When MnGa12 (Im-3) is calculated with r2SCAN, the cell parameter a is 7.617 angstrom, the D_calc is 6.701 g cm⁻³, the average nearest-neighbor distance is 2.764 angstrom and the average bond length from Ga to its 11 closest atoms is 2.844 angstrom.
When a Hf_Ca center in Ca₂Sr₅ (C2/m) (1 in 8) is calculated with r2SCAN, the cell parameter a is 13.13 angstrom, the b lattice parameter is 5.840 angstrom, the lattice parameter c is 9.394 angstrom, the mean distance between the dopant and its 12 nearest neighbours is 3.997 angstrom and the volume change per atom is -3.283 %.